Crystal & Case & Functional & Remark & Quadrupole coupling C_Q of ¹⁷O [MHz] \\
\hline
amorphous InGaZnO4 & O atom (bonded to 3 In; 3.44 Å from the defect) at an O vacancy holding one H (charge +1; as H on metal; the missing O was bonded to 3 In and 1 Zn; nearest metals Zn at 1.8 Å, In at 2.1 Å, In at 2.4 Å, In at 2.5 Å and Ga at 3.6 Å) & HSE06 on r2SCAN geometries & such values missed their lab check; a learned potential made the glass & 5.27 \\